DFT results

formula, symmetry, case, method, result, experiment
orthorhombic GeN2Zn, "Pna21, No. 33", -2% uniaxial strain along [100], PBEsol, minimum optical phonon frequency ω_min at the Γ point (imaginary modes negative) 126.5 cm-1; average high-frequency dielectric constant 6.030; static refractive index n(0) averaged over directions 2.456, "GeN2Zn (Pna21): refractive index = 2.34 (film, at 632.8 nm, in the basal plane, TM guided mode, assumed to be n_y)"
Ba2Br6Sr, "P-62m, No. 189", -, AM05, reciprocal of the direction-averaged inverse hole effective mass 0.990 m_e, -
BaGa6, P4/mmm, -, PBEsol, minimum optical phonon frequency ω_min at the Γ point (imaginary modes negative) -30.55 cm-1, -
MnO2Zn, "P-4m2, No. 115", -, r2SCAN+rVV10, cell volume per atom 12.4 Å³/atom, -
chalcopyrite BeGeN2, -, -, HSE06, cell volume per atom 9.1 Å³/atom, -
Zn4Sn2TeSe5, C2/m, -, HSE06, average DOS within approximately ±0.4 eV of the Fermi level 0.089 states/eV per atom, -
F8MgNbO2V, "Cm, No. 8", -, rVV10, cell volume per atom 15.1 Å³/atom, -
AlGaN4Sc2, "Cm, No. 8", -, r2SCAN, cell volume per atom 10.2 Å³/atom, -